Calculated properties

When the (110) face of KNa₂Sb (potassium sodium antimonide) in Fm3̄m (film thickness 13.6 Å) is calculated with HISS, the E_vac − E_VBM is 3.5 eV. When a neutral Oᵢ center in ordered In₀.₇₅Al₀.₂₅N in Amm2 (32-atom cell, μ_i = μ_i(pure element)) is calculated with SevenNet-l3i5 (machine-learned potential), the defect formation enthalpy ΔH_f is -0.6 eV. When a (110) slab of Mg-Ag-In compound Mg₄AgIn₅ (approximately 9 Å thick, with Ga on the outermost In sites) is calculated with GGA-PBEsol, the computed energy band gap is 0.0 eV. We ran HSE12 on a sheet of Hf3PtS8 in P2/m (2 layers) and found that its EA is 4.8 eV. When a neutral V_O center (site 2 of 4) in MgCu₂P₂O₈ in C2 (52-atom simulation cell) is calculated with HSE, the computed energy gap between occupied and unoccupied states is 2.273 eV, the net spin magnetisation per cell is 8 μB and the highest spin moment of any atom is 0.808 μB. We ran PET-MAD-S 1.6+D3(BJ) (machine-learned potential) on SrAg₂TeS in Cmcm and found that its volume is 25 Å^3/atom. When the (110) face of Y-Sc-Zn compound Y₂ScZn in P4mm (film thickness 12.1 Å) is calculated with GGA-PBEsol, the electronic DOS in a window of about ±0.2 eV centered on the Fermi energy is 1.500 states/eV per atom. We ran HSE on the (112̄0) face of Pb₃CdS₂Se₂ in R3̄m (film thickness 6.2 Å) and found that its average nearest-neighbor distance is 2.673 angstrom, its slab thickness between the outermost nuclei is 4.391 angstrom and its shortest interatomic distance d_min is 2.382 angstrom. When a neutral V_Sc center in Sc-Pt-Zn compound ScPt₂Zn in P4/mmm (32-atom simulation cell) is calculated with r²SCAN, the average outward movement of the atoms coordinating the defect site is -0.009 angstrom and the largest host-atom relaxation distance is 0.185 angstrom. When the Cs-Ag-Au-Bi compound Cs₈AgAu₃Bi₄ in C2/m is calculated with r²SCAN, the effective mass of electrons is 0.23 m0. When a neutral V_O center (site 2 of 2) in SrCaMo₂O₈ (strontium calcium molybdenum oxide) in I4̄m2 (36-atom cell, μ_i = μ_i(pure element)) is calculated with GGA-PBEsol, the defect formation enthalpy ΔH_f is 5.1 eV. When the (101) surface of Ti5Se4 in I4/m (12.9 Å film) is calculated with MACE-MPA-0 (machine-learned potential), the γ_surf is 1.2 J/m^2.